Calculated properties

Crystal, Space group, System, Functional, Result
C1 Ta1, "P6₃mc, #186", "neutral carbon vacancy defect (VC) (site 1 of 2), 32 atoms per supercell", DFT-PBEsol, mean outward shift of the defect site's first shell of neighbours -0.162 Å; largest shift of a host atom 0.235 Å
Al2 Ga1 In1 O8 Si1, "Cm, #8", -, DFT-PBE, volume 10.8 Å³ per atom
F2 H1 Na3, "C2/m, #12", "(001)-oriented surface, 6.3 Å thick layer", DFT-PBEsol, calculated smallest direct gap 4.291 eV
Pb4TeSe3, Pm-3m, -, DFT-PBE, density 7.867 g/cm³; mean distance to the nearest neighbour 3.158 Å; lattice constant a 6.315 Å; mean distance from Te to its 6 nearest neighbours 3.158 Å; mean distance from Se to its 6 nearest neighbours 3.158 Å